First-principles data

Crystal	Symmetry	System	Method	Remark	Result
Ru3Nb2Ti(10-10) surface	P-3m1, No. 164	film thickness 11.4 Å	rev-vdW-DF2	doubtful: it includes the strain energy of another functional's geometry	surface energy σ 2.54 J/m^2
La2Zr2O5Te2	I4/mmm	(101) surface, 4.1 Å film	hybrid DFT (HSE06)	-	calculated electronic band gap 1.44 eV
BaMg4Ge3	P4/mmm	neutral Mg-on-Ge antisite (8-fold site), 32-atom cell, from the pure elements	DFT (r2SCAN)	-	energy of formation 2.51 eV
Al3Fe4Ta(110) surface	P4/mmm, No. 123	film thickness 6.2 Å	hybrid DFT (HSE06)	-	DOS near E_F (about ±0.2 eV) 0.230 states/eV per atom; spin polarisation in the vicinity of the Fermi level 27.33 %; highest spin magnetic moment among all atomic sites 2.936 μ_B
Sc4Sb2PS	Cmmm, No. 65	-	PET-MAD-S 1.6 (machine-learned potential)	-	Voigt–Reuss–Hill shear modulus 50.19 GPa; aggregate Young's modulus Y (VRH) 123.5 GPa; frequency of the highest optical mode at Γ in the computed cell 284.6 cm⁻¹; enthalpy of mixing ΔH_mix from the Cmmm end members Sc4Sb3S and Sc4P3S 71.92 meV per atom; ν (Hill average) 0.231; v_L (polycrystal) 5.609 km/s
WHfSi	Pnma, No. 62	bismuth dopant on a silicon site, site fraction 1/8	hybrid DFT (HSE06)	-	DOS near E_F (about ±0.4 eV) 0.353 states/eV per atom
SnSi5C2Ge4	P3m1	neutral Ge vacancy (site 2 of 4), 36-atom cell	DFT-PBEsol	-	DOS near E_F (about ±0.4 eV) 0.174 states/eV per atom
In2Se (diindium selenide)	C2/m, No. 12	cadmium dopant on an indium site (next to 4 In and 2 Se), site fraction 1/16	hybrid DFT (HSE06)	-	substitution energy E_sub 0.00 eV
ScRbGeBr6	P312, No. 149	titanium dopant on a scandium site, site fraction 1/6	DD-RSH-CAM	doubtful	calculated largest energy gap near the Fermi level 4.604 eV
Al2Ga2As3Sb	Cmm2, No. 35	neutral arsenic vacancy (site 1 of 2), 32-atom supercell	r2SCAN+SOC	-	calculated largest energy gap near the Fermi level 0.579 eV; calculated highest occupied to lowest unoccupied eigenvalue gap 0.000 eV
AuCuRb2Cl6	I4/mmm, No. 139	neutral gold vacancy, 40-atom supercell	DFT (r2SCAN)	doubtful	total spin moment per cell 1 μ_B
SnAlMg4(101) surface	P4/mmm, No. 123	film thickness 15.4 Å	MS-B86bl	-	calculated electronic band gap 0.00 eV
ScBaB2O6	R-3, No. 148	-	DFT (r2SCAN)	-	DOS near E_F (about ±0.4 eV) 0.441 states/eV per atom
Zn3AuPt2	P4/mmm, No. 123	-	hybrid DFT (HSE06)	-	calculated electronic band gap 0.00 eV
GaIn5P6	Cm, No. 8	neutral indium vacancy (site 3 of 5), 36-atom supercell, referenced to the pure elements	DFT (LDA)	doubtful: it includes the strain energy of another functional's geometry	energy of formation 4.54 eV
Tl2CaBr4	P-1, No. 2	neutral bromine vacancy (2-fold site), 35-atom supercell, referenced to the pure elements	DFT-PBEsol	-	energy of formation 3.72 eV